Simulation summary

HSE06 run on LaGaOSeS (P2₁/m, No. 11) (remark: doubtful) finished: hole effective mass (harmonic mean over directions) = 0.584 mₑ
WC run on YScIn₂N₄ (I4̄m2, No. 119) (remark: doubtful) finished: hole effective mass (harmonic mean over directions) = 0.828 mₑ
SCAN+rVV10 run on Pb2CdI6 (P-31m) finished: hole effective mass (harmonic mean over directions) = 0.683 mₑ
PBEsol run on PbCd₂ZnSe₄ (Pm, No. 6) finished: hole effective mass (harmonic mean over directions) = 0.836 mₑ, isotropic shear modulus μ (Hill approximation) = 9.59 GPa, E_VRH = 26.32 GPa, polycrystalline Poisson's ratio ν (Hill average) = 0.372, aggregate compressional wave velocity V_P = 2.778 km/s
LDA run on Hf2SnS2Se4 (P3m1) (remark: doubtful: the gap is so narrow that the bands may be inverted) finished: hole effective mass (harmonic mean over directions) = 0.246 mₑ
OFR2 run on AgHg2AlS4 (I-42m) (remark: doubtful) finished: hole effective mass (harmonic mean over directions) = 1.125 mₑ
r2SCAN+rVV10 run on ZnTlAlSeS₂Te (P1, No. 1) finished: hole effective mass (harmonic mean over directions) = 0.300 mₑ, formation energy referenced to the P1 phases of ZnTlAlSe₃Te and ZnTlAlS₃Te = -1.279 meV atom⁻¹
PBEsol run on LiInGeF6 (P312) finished: hole effective mass (harmonic mean over directions) = 1.273 mₑ, isotropic shear modulus μ (Hill approximation) = 11.38 GPa, E_VRH = 30.33 GPa, elastic tensor component C11 = 49.30 GPa, elastic tensor component C12 = 23.44 GPa
r²SCAN run on Li₂LaGaO₄ (I4̄2m, No. 121) finished: hole effective mass (harmonic mean over directions) = 1.798 mₑ
mBJ run on CaAuO₂ (C2/m, No. 12) finished: hole effective mass (harmonic mean over directions) = 0.751 mₑ
PBEsol run on CdMgZn₃S₂Te₃ (Cm, No. 8) (remark: doubtful) finished: hole effective mass (harmonic mean over directions) = 0.248 mₑ
WC run on Cs2CaCd2S4 (C2/m) finished: hole effective mass (harmonic mean over directions) = 0.768 mₑ
rMGGAC run on InAlBP₃ (Cm, No. 8) finished: hole effective mass (harmonic mean over directions) = 0.343 mₑ
r²SCAN run on YSc5WO12 (P1) (remark: doubtful) finished: hole effective mass (harmonic mean over directions) = 1.295 mₑ
PBEsol+D3(BJ) run on CsAuClF2 (C2/m) (remark: doubtful) finished: hole effective mass (harmonic mean over directions) = 2.343 mₑ
r²SCAN run on Sb₄Te₄SeS (P2/m, No. 10) (remark: doubtful: the gap is so narrow that the bands may be inverted) finished: hole effective mass (harmonic mean over directions) = 0.093 mₑ